Simulation summary

monoclinic W2MoBaSe3 in P2_1/m by vdW-DF-cx (remark: doubtful: it includes the strain energy of another functional's geometry) -> energy of mixing from BaMo3Se3 and BaW3Se3 in the P63/m structure -1.270 meV/atom
monoclinic W5MoBa2Se6 in Pm by PBEsol -> energy of mixing from BaMo3Se3 and BaW3Se3 in the P63/m structure -1.072 meV/atom